{"formula": "fluorine-terminated rutile SnO₂(110) at 9.3 F nm⁻²", "case": "reaction Sn(OCH3)4* → Sn vacancy + Sn(OCH3)4(g) at a top Sn atom (originally bonded to 5 O and 1 F), 1.29 nm² cell", "xc": "HSE06-D3(BJ)//r2SCAN+rVV10", "remark": "not checked against measurements; a state may be metastable; sensitive to the slab's thickness", "energy required for desorption of the etch product [eV]": 3.57}
{"formula": "Ge4SeS3", "sg": "P-1", "case": "Mo on Ge's site, an ordered alloy, on the 2i site with 3 S neighbours at a mean 2.44 Å", "xc": "DD-RSH-CAM", "remark": "a charge may not be stable; less sure for a partly filled d or f shell", "ε(0/−1) − Ev [eV]": 1.21, "Ec − ε(0/−1) [eV]": 0.36, "ε(−1/−2) − Ev [eV]": 1.41, "Ec − ε(−1/−2) [eV]": 0.17}
{"formula": "α-cristobalite SiO2(101) with 4.9 single silanols per nm²", "case": "etch step (*O)3SiF + HCl(g) + NH3(g) → (*O)2SiClF + *OH + NH3(g) (HCl breaking the Si-O back bond, with NH3 as the proton's relay), 1.63 nm² cell", "xc": "HSE06-D3(BJ)//r2SCAN+rVV10", "remark": "r2SCAN+rVV10 missed its lab check on barriers; a higher saddle may lie on the way; the saddle covers only a later part of the step", "relative TS energy (separated reactants = 0) [eV]": 0.19}
{"formula": "gas-phase dissociation BCl2(hfac)⁺ → BCl(hfac) + Cl⁺", "case": "hfac: hexafluoroacetylacetonato", "xc": "ωB97M-V//ωB97X-D3(BJ)", "remark": "not checked against measurements", "E_diss at 0 K [eV]": 5.52}
{"formula": "Hf atom inserted into amorphous Ru₈₀P₂₀", "case": "relaxed from the largest voids, mean over sites", "xc": "DFT-r2SCAN", "remark": "this method missed its lab check; a learned potential made the glass; other atoms move most in some hops; single hops understate the barrier to diffusion", "minimum single-hop barrier [eV]": 1.94}
{"formula": "clean α-Al₂O₃(0001)", "case": "surface O atom (bonded to 5 Al; 2.2 Å below the adsorbate-free surface's top heavy atom; one of 2 alike) beside reacted SiCl2 (split into Si (on O) and 2 × Cl (on Al)), coverage 0.73 per nm²", "xc": "r2SCAN on r2SCAN+rVV10 geometries", "remark": "other products may be lower", "Bader charge on O in the ground state [e]": -1.70, "q_Bader(O) with the core hole (hole charge included) [e]": -0.99, "range of initial-state O 1s core-level shifts among like atoms (max − min) [eV]": 0.19}
{"formula": "dipalladium silicide", "sg": "P6̄2m", "case": "vacancy-mediated migration of lanthanum, on Pd's site, paired with a vacancy of Pd", "xc": "RPBE on r2SCAN geometries", "remark": "the same calculation in r2SCAN missed its lab check; the whole cell distorts, so it may depend on the cell's size", "extrinsic diffusion activation energy (fixed vacancy concentration) [eV]": 0.73}
{"formula": "(2×1)-reconstructed Si(100) surface with each dimer atom capped by a single H", "case": "band of the antisymmetric Mo-Cl stretch of Cl bonded to Mo (mixed with the motion of the slab's own bonds; 2 modes per cell) at the reacting site after the step Si-H* + MoOCl4 → Si-MoOCl3* + HCl, 1.2 nm² cell", "xc": "r2SCAN+rVV10", "remark": "the product may have lower forms", "mean bond distance of the stretching bonds [Å]": 2.310, "Cartesian IFC between the bonded atoms in the bond direction [eV/Å²]": 9.6}
{"formula": "Na on Ti's site in amorphous Ru50Ti50", "case": "mean over sites", "xc": "DFT-r2SCAN", "remark": "a learned potential made the glass", "net Bader charge of Na [e]": 0.71, "Na Bader volume [Å^3]": 6.8, "Na magnetic moment [μB]": 0, "nearest-neighbor distance of Na [Å]": 2.55}
{"formula": "the gas-phase ion-pair formation e⁻ + MnCp(CO)2(NCMe) → MnCp(CO)(NCMe)⁻ (rearranged) + CO⁺ + e⁻", "case": "NCMe: acetonitrile", "xc": "r2SCAN-D4//ωB97X-D3(BJ)", "remark": "not checked against measurements; the double hybrid and the other functionals disagree; a ground state's spin is unsure", "minimum energy thermochemically required for the reaction at 0 K [eV]": 14.85}
{"formula": "ordered Ga₀.₁₂₅Al₀.₈₇₅N", "sg": "Cm", "case": "iridium atom occupying a gallium lattice site (Ir_{Ga}), an ordered alloy", "xc": "DFT-HSE06", "remark": "spin-orbit coupling matters here, and is left out; less sure for a partly filled d or f shell; a charge may not be stable; the host's gap may be too narrow", "ε(−2/−3) − Ev [eV]": 5.00, "Ec − ε(−2/−3) [eV]": 0.23}
{"formula": "V_O carrying 2 extra H atoms near the SiO₂ interface with the polar faces of GaN", "case": "2.5 Å into the amorphous SiO2 from interface 1, the Ga face, (0001), of GaN against SiO2", "xc": "DFT-r2SCAN", "remark": "one site in one model; the defect moves or rebonds away from this site; the passivant doesn't stay bonded at the defect; not checked against measurements", "binding energy (positive if bound) relative to 2 separate atoms of interstitial H 3.9 Å into the amorphous SiO2 (Fermi level at the VBM of GaN) [eV]": -1.96}